DFT results

Calculations on the V_N^0 defect (site 3 of 4) in ordered Ge1.5Si1.5N4 (C2) (28-atom host supercell) with PBEsol (remark: doubtful) yield a net spin magnetisation per cell of 1 μB. Calculations on the Cu_Mg defect (site 1 of 3) in ordered Mg0.5Zn0.5O (P3m1) (1 of 9 replaced) with PBEsol+U yield a net spin magnetisation per cell of 1 μB and a largest atomic spin magnetic moment of 0.711 μB. Calculations on the V_As^0 defect (site 2 of 3) in In3Al2P2As3 (Cm) (30-atom host supercell) with r2SCAN (remark: doubtful) yield a net spin magnetisation per cell of 0.334 μB and a largest atomic spin magnetic moment of 0.034 μB. With PBE, we obtain for a neutral F vacancy (3-fold site) in Y3SiF5 (P-62m) (27-atom cell) (remark: doubtful) a net spin magnetisation per cell of 0.333 μB and a largest atomic spin magnetic moment of 0.031 μB. With HSE06, we obtain for N substituting for O (next to 1 Sb and 1 Ta) in K2TaSbO6 (P4/mmm) (8.33% N) a net spin magnetisation per cell of 1 μB and a largest atomic spin magnetic moment of 0.621 μB. Calculations on the Br_Se defect in Th2N2Se (I4/mmm) (1 of 5 replaced) with HSE06 (remark: doubtful) yield a net spin magnetisation per cell of 0.258 μB and a largest atomic spin magnetic moment of 0.016 μB. Calculations on the Bi_V defect in HfVO4 (Pmn21) (1 of 4 replaced) with PBE yield a net spin magnetisation per cell of 2 μB and a largest atomic spin magnetic moment of 0.727 μB. Calculations on the Ta_Hf defect in SrHfO3 (Pnma) (1 of 8 replaced) with PBEsol (remark: doubtful) yield a net spin magnetisation per cell of 0.254 μB and a largest atomic spin magnetic moment of 0.054 μB. With PBEsol, we obtain for the N_O defect in N-phase NaNbO3 (8.33% N-doped) a net spin magnetisation per cell of 1 μB and a largest atomic spin magnetic moment of 0.510 μB. Calculations on the Si_B defect in CdB2ZrO6 (R-3) (1 of 8 replaced) with PBE yield a net spin magnetisation per cell of 1 μB and a largest atomic spin magnetic moment of 0.228 μB. With PBE+D3(BJ), we obtain for the Cl_S defect (site 1 of 4) in ordered In0.25Ga0.75S (P3m1) (2.78% Cl-doped) (remark: doubtful: the moment doesn't fit the electron count, so bands are partly filled on this k-mesh) a net spin magnetisation per cell of 0.737 μB and a largest atomic spin magnetic moment of 0.016 μB. Calculations on the V_Ga^0 defect in ordered Al0.5Ga0.5N (R-3m) (28-atom host supercell) with WC (remark: doubtful: the moment doesn't fit the electron count, so bands are partly filled on this k-mesh) yield a net spin magnetisation per cell of 0.584 μB and a largest atomic spin magnetic moment of 0.036 μB.